Formula & Space group & Theory & Calculated minimum direct band gap [eV] \\
\hline
Na$_{2}$SiB$_{3}$ & #166 & hybrid DFT (HSE06) & 1.73 \\